Simulation summary

Fe2Co3Ni3 [P-4m2], -1% biaxial strain in the (001) plane | MEAM (force field) | ΔE vs. the undeformed cell 1.935 meV/atom | average in-plane stress (tensile positive) -2.798 GPa
Ga$_2$BAs$_3$ [P3m1, trigonal], +1% (0001) biaxial strain | r2SCAN | ΔE vs. the undeformed cell 2.210 meV/atom | average in-plane stress (tensile positive) 1.822 GPa
platinum palladium silicide Pt$_3$Pd$_5$Si$_8$ [Pm, monoclinic], shear strain of +2.4% between the [001] and [010] directions | SevenNet-l3i5 (machine-learned potential) | ΔE vs. the undeformed cell 0.939 meV/atom | shear stress 0.820 GPa
gallium aluminum oxide GaAl$_3$O$_6$ [R$\bar{3}$, rhombohedral], +2% biaxial strain in (0001), no Poisson relaxation | PBEsol | ΔE vs. the undeformed cell 11.72 meV/atom | average in-plane stress (tensile positive) 10.01 GPa
Cu$_2$PdSn intermetallic [P2$_1$/m, monoclinic], -1% (001) biaxial strain | PET-OMAD-S (machine-learned potential) | ΔE vs. the undeformed cell 1.166 meV/atom | average in-plane stress (tensile positive) -1.147 GPa
β1-NiZn, +2% (001) biaxial strain | PET-MAD-S 1.6 (machine-learned potential) | ΔE vs. the undeformed cell 2.191 meV/atom | average in-plane stress (tensile positive) 1.318 GPa
tungsten molybdenum sulfide W$_3$MoS$_8$ [P$\bar{6}$m2, hexagonal], +0.75% (0001) biaxial strain | CHGNet 0.3.0+D3(BJ) (machine-learned potential) | ΔE vs. the undeformed cell 1.323 meV/atom | average in-plane stress (tensile positive) 1.609 GPa
GeSi$_2$O$_6$ [C2, monoclinic], -1% [100] uniaxial strain | PET-MAD-S 1.6 (machine-learned potential) | ΔE vs. the undeformed cell 0.261 meV/atom | tension-positive uniaxial stress -0.641 GPa